Within r2SCAN+D3(BJ), a two-dimensional (2D) nanosheet of ordered HfS0.5Se1.5 [Pmn2_1, #31] (3 layers) (remark: doubtful) is found to have an electron affinity of 5.00 eV. The (001) surface of TiVO4 [Pmma] (9.4 Å film) was studied in HISS, where its maximum site-projected spin moment equals 0.866 μB.